Formula; Case; Method; Remark; Electric quadrupole coupling constant C_Q of the O-17 nucleus [MHz]
amorphous Ga-Zn oxide (Ga:Zn = 2:1); "O atom (bonded to 3 Ga; 3.78 Å from the defect) at interstitial H (charge +1; as a hydroxyl; nearest metals Ga at 2.4 Å, Zn at 2.5 Å, Ga at 2.6 Å, Ga at 3.0 Å and Ga at 3.1 Å)"; LAK on r²SCAN geometries; "such values missed their lab check; a learned potential made the glass"; 5.24